intermetallic FeCoMn4 (P21/m, no. 11) by DFT-r2SCAN (remark: doubtful) -> mean distance from the Mn site to its 12 nearest neighbours 2.657 Å
C4H6O2S2 (P-1, no. 2) by r2SCAN+D4 -> formation energy -0.4 eV/atom
intermetallic CoSn4 (P4/nbm, no. 125), +1% (001) biaxial strain, out-of-plane dimension fixed by DFT-PBEsol -> mean in-plane stress, positive in tension 1.896 GPa
FeCu2GeSe4 (Pmn21, no. 31) by DFT-r2SCAN (remark: not the ground state) -> formation energy -0.3 eV/atom
palladium platinum antimonide PdPt2Sb2 (R-3m, no. 166), under uniaxial strain of -2% in the [11-20] direction by DFT-r2SCAN -> volume 20 Å³/atom
tantalum platinum sulfide TaPtS4 (P2/m, no. 10) by r2SCAN+D3(BJ) -> density 7.026 g/cm³, mean distance to the nearest neighbour 2.422 Å, lattice constant a 5.663 Å, lattice constant b 3.508 Å, lattice constant c 5.999 Å, β of the conventional cell 90.30 °
CrPTe3 (C2/m, no. 12) by DFT (LDA) -> net magnetic moment 0.5 μB/atom
Ag9Al5In (R3) by PET-OMAD-S (machine-learned potential) -> lowest optical phonon at the zone centre (negative if imaginary) -38.03 cm⁻¹
dichromium carbide (Cr2C) (Fddd, no. 70) by DFT-r2SCAN -> longest distance from C to its first shell of neighbours 2.177 Å
InBP2 (P-4m2, no. 115) by r2SCAN+D3(BJ) -> formation energy 0.0 eV/atom
iron cobalt aluminum silicide Fe2Co2Al3Si (P4/mmm, no. 123), ordered P4/mmm structure with 8% unlike-atom pairs by DFT-r2SCAN (remark: doubtful: the run may have ended in a false, metastable or unconverged electronic or spin state) -> net magnetic moment 0.0 μB/atom
cadmium silver bismuth antimonide Cd4Ag4Bi3Sb (I4mm, no. 107), in the unit cell of Mg4Ag4Bi3Sb by DFT-r2SCAN -> computed band gap 0.0 eV
calcium niobium nitride Ca3NbN3 (Cmcm, no. 63) by vdW-DF-cx -> formation energy -1.4 eV/atom
Pb2HfTiO6 (P4/mmm), P4/mmm order with 67% unlike pairs by PET-MAD-S 1.6 (machine-learned potential) -> energy relative to the Fm-3m order 11.43 meV/atom
ordered W0.75Mo0.25O3 (I4mm, no. 107), under 12 GPa by B3LYP -> computed smallest direct gap 1.903 eV
intermetallic Ti2ZnGa3 (Cmmm, no. 65), under uniaxial strain of -0.5% in the [100] direction by DFT-PBEsol -> volume 15 Å³/atom
intermetallic RuCo2NiAl2 (P3m1, no. 156) by PET-OMat-S (machine-learned potential) -> formation energy -0.3 eV/atom
LaRu12 (I4/mmm) by DFT-PBEsol -> density of states within about 0.4 eV of the Fermi level 1.327 states/eV per atom
InAl6As3Sb4 (R3m) by MGGAC -> hole mass (harmonic mean over directions) 0.300 m_e
intermetallic CoAl3 (P63/mmc, no. 194) by DFT-r2SCAN -> density of states within about 0.2 eV of the Fermi level 0.175 states/eV per atom
silicon monotelluride (SiTe) (Cmc21, no. 36), [001] axis strained by +1.5%, remaining dimensions unchanged by GLLB-SC -> mean electron effective mass 0.25 m_e
praseodymium oxysulfide (Pr2O2S) (P-3m1, no. 164) by DFT (LDA) -> net magnetic moment 0.8 μB/atom
Co7Ni5 (Pmm2), +3% uniaxial strain along [001], other dimensions held by HISS -> computed band gap 0.0 eV
potassium nickel lead oxide K2NiPbO4 (P2/m, no. 10), non-spin-polarized by HISS -> computed band gap 1.4 eV
KClF6 (R-3m), -0.8% biaxial strain in the (11-20) plane by DSH -> computed band gap 7.0 eV
intermetallic MoRh5 (Cmmm, no. 65) by DFT-r2SCAN -> density of states within about 0.2 eV of the Fermi level 0.758 states/eV per atom, shear modulus (Hill average) 158.4 GPa, Young's modulus (Hill average) 400.4 GPa, Poisson's ratio (Hill average) 0.264, longitudinal speed of sound in a polycrystal 6.388 km/s, transverse speed of sound in a polycrystal 3.618 km/s
lutetium silver oxide LuAgO2 (P63/mmc, no. 194) by HSEsol -> computed band gap 3.6 eV
C4O6 (P21/c, no. 14) by r2SCAN+D3(BJ) -> volume 11 Å³/atom
indium gallium aluminum nitride In6GaAlN8 (P3m1, no. 156), ε_biax = -1.2% in the (0001) plane by DFT-PBEsol -> volume 14 Å³/atom
CuAl2-type In2Ag, under uniaxial strain of -1.5% in the [001] direction by DFT (LDA) -> density of states within about 0.2 eV of the Fermi level 0.387 states/eV per atom
intermetallic Fe9Co2Mn (P4/mmm, no. 123) by SevenNet-0 (machine-learned potential) -> shear modulus (Hill average) 42.55 GPa, Young's modulus (Hill average) 120.5 GPa, elastic constant C11 373.3 GPa, elastic constant C12 113.6 GPa, elastic constant C13 231.8 GPa, elastic constant C33 255.9 GPa
Zn3STe2 (C222, no. 21), ε_biax = -1.5% in the (001) plane by MACE-MPA-0 (machine-learned potential) -> volume 23 Å³/atom